We ran r²SCAN+rVV10 on Ag2Br8Pd in C2/m, monoclinic and found that its hole density of states mass is 4.8 m_e, its effective density of valence states at 300 K is 2.6e+20 per cm³ and its distance to the next valence band is 0.01 eV.
When F2O2Rb in P-1, triclinic is calculated with r²SCAN+rVV10, the hole density of states mass is 25 m_e, the effective density of valence states at 300 K is 3.1e+21 per cm³ and the distance to the next valence band of its spin is 0.00 eV.